{"compound": "Cu replacing Si at the Σ5 (310) symmetric tilt boundary about [001] in fluorite-structured NiSi2", "system": "solute concentration at the boundary of 1 atom/0.92 nm²", "method": "DFT (r2SCAN)", "remark": "not checked against measurements", "segregation energy from a substitutional site in bulk NiSi2 (negative if bound) (most stable site) [eV]": 0.40}